Co3SrO4 (Pm-3m); PBE; V/N: 11.8 A^3/atom
SnCuNi2 (F-43m), at 2 GPa; LDA; N(E) within ~0.2 eV of EF: 0.564 states/eV per atom; mean Fermi speed: 6.092 10⁵ m/s
Au2K3Rb3O2 (P-4m2), +1.2% uniaxial strain along [110]; SevenNet-l3i5 (machine-learned potential); V/N: 32.9 A^3/atom
zinc-blende AlP (F-43m); WC (remark: doubtful: it includes the strain energy of another functional's geometry); energy difference ΔE with respect to the wurtzite phase: -3.48 meV per atom
Co5Ir (Amm2), +2% biaxial strain in the (100) plane; PBE; cell length a: 4.042 Å; unit-cell edge length b: 2.628 Å; cell parameter along the c axis: 13.42 Å; crystal density: 11.34 g/cm3; mean NN distance: 2.509 Å; shortest Co–neighbor distance in the first coordination shell: 2.492 Å
Ni3PSn2Cl (R3m); PBE; V/N: 17.0 A^3/atom
GaYN2 (P3m1), on the lattice of InGaN2; GW (G0W0 from PBE); calculated minimum direct band gap: 2.491 eV
Co4GeSi3 (R3), +1% uniaxial strain along [0001]; MACE-MPA-0 (machine-learned potential); energy relative to the unstrained structure: 1.056 meV per atom; uniaxial stress (tension positive): 3.018 GPa
Hf2P2S (P-3m1); PBEsol; calculated minimum direct band gap: 0.937 eV
ZnCa2H6 (I4/mmm); PET-OMAD-S (machine-learned potential); min. optical phonon freq. at Γ (imag. as negative): 99.38 1/cm
MnP-type platinum silicide, +3% uniaxial strain along [001]; PBEsol; calculated energy band gap: 0.00 eV [experiment: unstrained PtSi (B31, Pnma): band gap 0 eV (a metal, no gap)]
wurtzite CdSe (P63mc), -0.75% biaxial strain in the (0001) plane; Stillinger-Weber (force field) (remark: without LO-TO splitting); maximum zone-center phonon frequency (no LO-TO splitting): 262 1/cm